DFT results

A Mn_{Sn} center in rutile SnO2 [P42/mnm, tetragonal] (charge +1, spin 2, about C2v symmetry, nucleus: Sn with 6 O at 2.05 to 2.11 Å, 3.7 Å from the atom with the most spin, mean of 4 alike) was studied in HSE06 (remark: the isotropic part lacks core polarization), where its principal ¹¹⁹Sn hyperfine coupling constant of smallest magnitude equals -12.4 MHz, its ¹¹⁹Sn HFC tensor principal value (second largest in magnitude) equals -12.6 MHz and its largest-magnitude ¹¹⁹Sn A-tensor principal component equals -14.4 MHz.